ordered PbSe0.5Te0.5 [R-3m] (+1% biaxial strain in the (0001) plane) was studied in PET-MAD-S 1.6 (machine-learned potential) (remark: without LO-TO splitting), where its maximum zone-center phonon frequency (no LO-TO splitting) equals 120 cm⁻¹.

In2Al2AsSb3 [Pmm2] (+1.6% biaxial strain in the (100) plane) was studied in r²SCAN (remark: without LO-TO splitting), where its maximum zone-center phonon frequency (no LO-TO splitting) equals 324 cm⁻¹.

InGaSc2N4 [P3m1] (on the lattice of InGaAl2N4) was studied in r²SCAN (remark: without LO-TO splitting), where its maximum zone-center phonon frequency (no LO-TO splitting) equals 815 cm⁻¹.

BaInBi [P6_3/mmc] was studied in MACE-MPA-0 (machine-learned potential) (remark: without LO-TO splitting), where its maximum zone-center phonon frequency (no LO-TO splitting) equals 92 cm⁻¹.

Within SevenNet-l3i5+D3(BJ) (machine-learned potential), ScZnInO4 [R3m] (-2.4% uniaxial strain along [11-20], other dimensions held) (remark: without LO-TO splitting) is found to have a maximum zone-center phonon frequency (no LO-TO splitting) of 632 cm⁻¹.

HfSi4C5 [I-4] was studied in GFN1-xTB (tight binding) (remark: without LO-TO splitting), where its maximum zone-center phonon frequency (no LO-TO splitting) equals 723 cm⁻¹.

Co3PdSi4 [R3] was studied in PET-OMat-S (machine-learned potential) (remark: without LO-TO splitting), where its maximum zone-center phonon frequency (no LO-TO splitting) equals 394 cm⁻¹.

Within GFN1-xTB (tight binding), CaF2-type nickel disilicide (+2.4% uniaxial strain along [001], other dimensions held) (remark: without LO-TO splitting) is found to have a maximum zone-center phonon frequency (no LO-TO splitting) of 174 cm⁻¹.

A freestanding sheet of tantalum disulfide (TaS2) was studied in LDA (remark: without LO-TO splitting), where its maximum zone-center phonon frequency (no LO-TO splitting) equals 379 cm⁻¹.

rock-salt niobium monocarbide [Fm-3m] was studied in rev-vdW-DF2 (remark: without LO-TO splitting), where its maximum zone-center phonon frequency (no LO-TO splitting) equals 529 cm⁻¹. In experiments on it, the zone-centre TO phonon is 17 THz (zone-centre optical mode, TO and LO not distinguished).

Within PBE, cubic perovskite CsCaCl3 [Pm-3m] (remark: without LO-TO splitting) is found to have a maximum zone-center phonon frequency (no LO-TO splitting) of 238 cm⁻¹.

Within SevenNet-l3i5 (machine-learned potential), MgZn5O6 [Cm] (remark: without LO-TO splitting) is found to have a maximum zone-center phonon frequency (no LO-TO splitting) of 551 cm⁻¹.